Calculated properties

Crystal  Symmetry  Case  Theory  Remark  Result
monoclinic Nb2W2CN3  #6  -  PBEsol  -  density of states within about 0.4 eV of the Fermi level 0.225 states/eV per atom
SnSiO4  C2221  (110) surface, 5.1 Å film  PBEsol  -  electron affinity 5.59 eV
monoclinic ZnSiS3  #9  (010) surface, 16.7 Å film  PBE  doubtful: it includes the strain energy of another functional's geometry  surface energy 0.40 J/m²
AuInSn2  -  film, in (110) orientation,, about 7 Å thick (on the ordered crystal's own axes)  PBEsol  -  lattice constant a 4.806 Å; lattice constant b 8.134 Å; mean distance to the nearest neighbour 2.991 Å; height between the outermost atoms 5.046 Å
trigonal MgCdZn2S4  #156  -  PET-MAD-S 1.6 (machine-learned potential)  without LO-TO splitting  highest zone-center phonon frequency 382 cm⁻¹
orthorhombic Sr5CaSnGeO2  #38  -  PBE  doubtful: it includes the strain energy of another functional's geometry  energy of mixing from Sr6SnGeO2 and Ca6SnGeO2 in the P4/mmm structure 5.929 meV/atom
rhombohedral MgCd4Se5  #160  -  PBE  -  formation energy -0.75 eV per atom
BaHfTe3  Pnma  (100) surface, 4.0 Å film  PBE0@PBE  -  computed smallest direct gap 1.897 eV
In2GaAl2P5  Cm  (010) surface, 6.0 Å film  PET-OMat-S (machine-learned potential)  -  surface energy 0.75 J/m²
tetragonal Ti2CrN3  #139  -  PET-OMat-S (machine-learned potential)  without LO-TO splitting  highest zone-center phonon frequency 586 cm⁻¹
monoclinic BiSbTe3  #12  two-dimensional crystal, 2 layers  PBE+D3(BJ)  -  ionization potential 4.79 eV
L12 PtAu3  Pm-3m  -  EAM (force field)  -  volume 17.2 Å³ per atom